At the r2SCAN level, Ba3O6Y2 in No. 167 shows a mean linear thermal expansion at 300 K in the full quasi-harmonic approximation by r2SCAN of 15.0 10⁻⁶/K, a share of the positive part of the expansion at 300 K that modes with a negative Grüneisen parameter cancel, by r2SCAN of 0.00 %, a lowest thermal expansion in any direction at 300 K by r2SCAN of 9.1 10⁻⁶/K and a highest thermal expansion in any direction at 300 K by r2SCAN of 16.0 10⁻⁶/K.
According to r2SCAN, ordered Ca2Sn0.5Ge0.5 in No. 11 has a bulk modulus of 35 GPa.
According to r2SCAN, Cs2La2Ta3NbO14 in Cm has a formation energy of -3.19 eV per atom.
At the r2SCAN level, OsP4Si2 in No. 8 shows a density of 5.36 g/cm³, an energy above competing phases of 33 meV/atom and a cohesive energy of 4.81 eV/atom.
According to r2SCAN+rVV10, MgSnSb2 in I-42d has a density of 4.68 g/cm³, an energy above competing phases of 22 meV/atom and a cohesive energy of 2.91 eV/atom.
According to r2SCAN+U, KNiO2 in No. 12 has a calculated band gap of 1.99 eV.
At the r2SCAN+U+rVV10 level, AsNiO7Tc in No. 147 shows a largest atomic moment of 1.70 μB, a magnetisation of 0.00 T and a lead of parallel spins over the best other order of -2 meV per magnetic atom.
At the r2SCAN level, a neutral N vacancy defect in CaN2Sn in No. 166 shows a change of the net moment by a vacancy of 1 μB.
According to HSE06, GaAl3As2P2 in C2 has a calculated least direct gap of 2.16 eV, a density of 3.47 g/cm³ and an energy above competing phases of 13 meV/atom.
At the HSE06 level, Be49C17N10 in F-43m shows a calculated band gap of 2.32 eV.
According to r2SCAN, the (111) surface of Ag2Ta2O7 in Fd-3m has a surface energy of 0.77 J/m².
At the r2SCAN level, CaPtSn2 in No. 71 shows a shear modulus of 21 GPa and a Young's modulus of 57 GPa.